Within ωB97X-D3(BJ), the product complex of the gas-phase ligand exchange Ti(N(CH3)2)4 + Si2H6 → TiH(N(CH3)2)3 + CH3N(CH3)SiH2SiH3 (singlet) is found to have an entropy with respect to the infinitely separated reactants (298 K, 1 bar) of -197.8 J/(mol K), a bond length d_Ti–Si of the additional bond between the two reacting species of 2.87 Å, an order of the additional titanium-silicon bond between the two reacting species from Mayer analysis of 0.18 and a q_Hirshfeld (first reactant fragment) of 0.11 e.
the reactant complex of the gas-phase protolysis IrCp(CO)2 + HCOOH → Ir(HCOO)(CO)2 + CpH (singlet) was studied in ωB97X-D3(BJ), where its entropy with respect to the infinitely separated reactants (298 K, 1 bar) equals -155.4 J/(mol K) and its q_Hirshfeld (first reactant fragment) equals 0.08 e.
the gas-phase NbCl5 + SiH3 abstraction product complex before separation into NbCl4 and SiH3Cl (doublet) was studied in ωB97X-D3(BJ), where its entropy with respect to the infinitely separated reactants (298 K, 1 bar) equals -123.2 J/(mol K), its q_Hirshfeld (first reactant fragment) equals -0.18 e and its net spin population on the first reactant fragment equals 1.00.
an intermediate of the gas-phase oxidative addition Cu(hfac) + Si2H6 → Cu(SiH3)2(hfac) (singlet, with both the old and the new bonds; hfac: hexafluoroacetylacetonate) was studied in ωB97X-D3(BJ), where its entropy with respect to the infinitely separated reactants (298 K, 1 bar) equals -163.1 J/(mol K), its r(Cu-H) for the shorter additional inter-reactant bond equals 1.80 Å, its bond order (Mayer) of the shorter extra copper–hydrogen bond joining the two reactants equals 0.23, its length of the longer additional bond between the reactants (Cu-H) equals 1.81 Å, its MBO(Cu–H) for the longer additional inter-reactant bond equals 0.22 and its q_Hirshfeld (first reactant fragment) equals -0.09 e.
an intermediate minimum on the potential energy surface for the gas-phase ligand exchange TaI5 + BH3 → TaHI4 + BH2I (singlet, with both the old and the new bonds) was studied in ωB97X-D3(BJ), where its entropy with respect to the infinitely separated reactants (298 K, 1 bar) equals -148.1 J/(mol K), its bond length d_Ta–B of the additional bond between the two reacting species equals 2.77 Å, its order of the additional tantalum-boron bond between the two reacting species from Mayer analysis equals 0.22 and its q_Hirshfeld (first reactant fragment) equals 0.23 e.
the reactant complex of the gas-phase reaction MoH2Cp2 + Si(OH)(OSiH3)3 → MoH(OSi(OSiH3)3)Cp2 + H2 (singlet; second reactant: a molecular model of a lone silanol; surface modeled: silica) was studied in ωB97X-D3(BJ), where its entropy with respect to the infinitely separated reactants (298 K, 1 bar) equals -193.0 J/(mol K) and its q_Hirshfeld (first reactant fragment) equals 0.14 e.
the reactant complex of the gas-phase oxidative addition Rh(acac)(CO) + CH3OH → RhH(CH3O)(acac)(CO) (singlet; acac: acetylacetonate) was studied in ωB97X-D3(BJ), where its entropy with respect to the infinitely separated reactants (298 K, 1 bar) equals -163.3 J/(mol K) and its q_Hirshfeld (first reactant fragment) equals -0.18 e.
Within ωB97X-D3(BJ) (ωB97X-V for some structures), the reactant complex of the gas-phase silylation Ni(tmeda)Cl2 + Si2H6 → Ni(tmeda)(SiH3)Cl + SiH3Cl (triplet; tmeda: tetramethylethylenediamine) is found to have an entropy with respect to the infinitely separated reactants (298 K, 1 bar) of -153.7 J/(mol K).
the entrance-channel complex of the gas-phase Si(OCH3)3(CH2CH2CH3) + c-(OSiH2OSiH2) → Si(OCH3)2(CH2CH2CH3)(OSiH2OSiH2OCH3) reaction (singlet; second reactant: a molecular model of a siloxane ring of two Si; surface modeled: silica) was studied in ωB97X-D3(BJ), where its entropy with respect to the infinitely separated reactants (298 K, 1 bar) equals -173.1 J/(mol K) and its q_Hirshfeld (first reactant fragment) equals 0.18 e.
the product complex of the gas-phase ligand exchange TiBr4 + Al(N(CH3)2)3 → Ti(N(CH3)2)Br3 + Al(N(CH3)2)2Br (singlet) was studied in ωB97X-D3(BJ), where its entropy with respect to the infinitely separated reactants (298 K, 1 bar) equals -209.2 J/(mol K), its bond length d_Ti–N of the additional bond between the two reacting species equals 2.12 Å, its order of the additional titanium-nitrogen bond between the two reacting species from Mayer analysis equals 0.68 and its q_Hirshfeld (first reactant fragment) equals -0.20 e.
the product complex of the gas-phase reaction Ru(EtCp)2 + SiH(NH2)3 → RuH(EtCp) + Si(NH2)3(cyclo[C(CH2CH3)CHCHCHCH]) (singlet; second reactant: a molecular model of a hydride on nitride; surface modeled: silicon nitride) was studied in ωB97X-D3(BJ), where its entropy with respect to the infinitely separated reactants (298 K, 1 bar) equals -198.6 J/(mol K) and its q_Hirshfeld (first reactant fragment) equals 0.02 e.
Within ωB97X-D3(BJ), the reactant complex of the gas-phase reaction MoH2Cp2 + Si(OH)(NH2)3 → MoH(OSi(NH2)3)Cp2 + H2 (singlet; second reactant: a molecular model of a silanol on nitride; surface modeled: silicon nitride) is found to have an entropy with respect to the infinitely separated reactants (298 K, 1 bar) of -170.2 J/(mol K) and a q_Hirshfeld (first reactant fragment) of 0.06 e.
Within ωB97X-D3(BJ), the product complex of the gas-phase silylation MoF5 + SiH4 → Mo(SiH3)F4 + HF (doublet) is found to have an entropy with respect to the infinitely separated reactants (298 K, 1 bar) of -112.2 J/(mol K), a q_Hirshfeld (first reactant fragment) of -0.27 e and a net spin population on the first reactant fragment of 0.99.
Within ωB97X-D3(BJ), an intermediate minimum on the potential energy surface for the gas-phase ligand exchange TiBr4 + Al(CH3)2Cl → TiBr3Cl + Al(CH3)2Br (singlet, with both the old and the new bonds) is found to have an entropy with respect to the infinitely separated reactants (298 K, 1 bar) of -161.3 J/(mol K) and a q_Hirshfeld (first reactant fragment) of 0.02 e.
Within ωB97X-D3(BJ), the post-reaction complex for the gas-phase ligand metathesis NbF5 + Al(CH3)3 → Nb(CH3)F4 + Al(CH3)2F (singlet) is found to have an entropy with respect to the infinitely separated reactants (298 K, 1 bar) of -172.0 J/(mol K), a bond length d_F–Al of the additional bond between the two reacting species of 1.84 Å, an order of the additional fluorine-aluminum bond between the two reacting species from Mayer analysis of 0.53 and a q_Hirshfeld (first reactant fragment) of -0.07 e.
the product complex of the gas-phase reaction Ru(EtCp)(dmpd) + SiH(NH2)3 → RuH(dmpd) + Si(NH2)3(cyclo[C(CH2CH3)CHCHCHCH]) (singlet; second reactant: a molecular model of a hydride on nitride; surface modeled: silicon nitride; dmpd: 2,4-dimethylpentadienyl) was studied in ωB97X-D3(BJ), where its entropy with respect to the infinitely separated reactants (298 K, 1 bar) equals -213.9 J/(mol K), its bond length d_Ru–N of the additional bond between the two reacting species equals 2.17 Å, its order of the additional ruthenium-nitrogen bond between the two reacting species from Mayer analysis equals 0.42 and its q_Hirshfeld (first reactant fragment) equals -0.13 e.